Calculated properties

Compound & Case & Theory & Remark & Energy (enthalpy) relative to AbA BcB stacking [meV per unit cell] & Interlayer spacing between the facing atomic planes [Å] \\
\hline
bilayer WSSe at the midpoint between AbA/BcB and AbA/CaC stacking (bottom layer Se-W-S, top layer S-W-Se, read upward) & out-of-plane pressure of 8 GPa, stacking labeled bottom to top, anions in uppercase & r2SCAN+rVV10 & not checked against measurements & 57.10 & 2.677 \\